Computed values

formula, system, theory, remark, result
amorphous oxide with a metal composition of In:Ga:Zn = 2:1:1, "13 O atoms (those within 4 Å of the defect) at an O vacancy (charge 0; the missing O was bonded to 3 In and 1 Zn; nearest metals In at 1.8 Å, Zn at 2.1 Å, In at 2.3 Å, In at 2.3 Å and Ga at 3.3 Å)", r2SCAN, not checked against measurements; a learned potential made the glass, mean initial-state O 1s binding-energy shift (relative to the same atoms without the defect) 0.23 eV
amorphous oxide with a metal composition of In:Ga:Zn = 1:3:2, "96 O atoms, pristine, quenched model 8", r2SCAN, not checked against measurements; a learned potential made the glass, "mean initial-state O 1s binding-energy shift (of the 14 bonded to 1 In and 2 Ga, relative to the mean of all) 0.05 eV; mean initial-state O 1s binding-energy shift (of the 6 bonded to 1 In, 2 Ga and 1 Zn, relative to the mean of all) 0.02 eV; mean initial-state O 1s binding-energy shift (of the 9 bonded to 1 In, 1 Ga and 1 Zn, relative to the mean of all) -0.33 eV; mean initial-state O 1s binding-energy shift (of the 9 bonded to 1 In, 1 Ga and 2 Zn, relative to the mean of all) 0.18 eV; mean initial-state O 1s binding-energy shift (of the 4 bonded to 1 In and 2 Zn, relative to the mean of all) -0.58 eV"
amorphous gallium zinc oxide with an atomic Ga:Zn ratio of 2:1, "12 O atoms (those within 4 Å of the defect) at an O vacancy holding one H (charge +1; as H on metal; the missing O was bonded to 3 Ga; nearest metals Ga at 1.8 Å, Ga at 1.9 Å, Ga at 2.9 Å, Ga at 3.5 Å and Zn at 3.5 Å)", r2SCAN, "not checked against measurements; a learned potential made the glass; without the cell's charged background, about 0.2 eV higher per unit of positive charge", mean initial-state O 1s binding-energy shift (relative to the same atoms without the defect) 0.19 eV
amorphous oxide with a metal composition of In:Ga:Zn = 1:2:1, "21 non-hydroxyl O atoms (those within 4 Å of the defect) at an O vacancy holding two H (charge +2; as one H on metal and a hydroxyl; the missing O was bonded to 1 In, 1 Ga and 1 Zn; nearest metals Zn at 1.9 Å, Ga at 2.1 Å, In at 2.9 Å, Ga at 3.3 Å and Ga at 3.3 Å)", r2SCAN, "not checked against measurements; a learned potential made the glass; without the cell's charged background, about 0.2 eV higher per unit of positive charge", mean initial-state O 1s binding-energy shift (relative to the same atoms without the defect) 0.19 eV
amorphous indium gallium oxide with an atomic In:Ga ratio of 2:1, "13 non-hydroxyl O atoms (those within 4 Å of the defect) at interstitial H (charge +1; as a hydroxyl; nearest metals In at 2.6 Å, In at 2.8 Å, In at 2.8 Å, Ga at 3.3 Å and In at 3.6 Å)", r2SCAN, "not checked against measurements; a learned potential made the glass; without the cell's charged background, about 0.2 eV higher per unit of positive charge", mean initial-state O 1s binding-energy shift (relative to the same atoms without the defect) -0.10 eV
amorphous In-Zn oxide (In:Zn = 1:3), "10 O atoms (those within 4 Å of the defect) at interstitial H (charge -1; as H on metal; nearest metals Zn at 1.7 Å, Zn at 1.8 Å, Zn at 2.4 Å, Zn at 3.0 Å and Zn at 3.3 Å)", r2SCAN, "not checked against measurements; a learned potential made the glass; it may ionize in a larger cell; usually not the lowest form at this charge; without the cell's charged background, about 0.2 eV higher per unit of positive charge", mean initial-state O 1s binding-energy shift (relative to the same atoms without the defect) -0.14 eV
amorphous indium zinc oxide with an atomic In:Zn ratio of 5:1, "14 non-hydroxyl O atoms (those within 4 Å of the defect) at interstitial H (charge +1; as a hydroxyl; nearest metals Zn at 2.5 Å, In at 2.6 Å, In at 2.7 Å, In at 2.9 Å and In at 3.1 Å)", r2SCAN, "not checked against measurements; a learned potential made the glass; without the cell's charged background, about 0.2 eV higher per unit of positive charge", mean initial-state O 1s binding-energy shift (relative to the same atoms without the defect) 0.03 eV
amorphous indium gallium oxide with an atomic In:Ga ratio of 1:5, "14 non-hydroxyl O atoms (those within 4 Å of the defect) at interstitial H (charge -1; as a hydroxyl; nearest metals Ga at 2.5 Å, Ga at 2.5 Å, Ga at 2.6 Å, Ga at 2.6 Å and Ga at 3.0 Å)", r2SCAN, "not checked against measurements; a learned potential made the glass; metals trap two of the electrons, and in HSE06 such forms are almost never as stable as charge +1; without the cell's charged background, about 0.2 eV higher per unit of positive charge", mean initial-state O 1s binding-energy shift (relative to the same atoms without the defect) -0.06 eV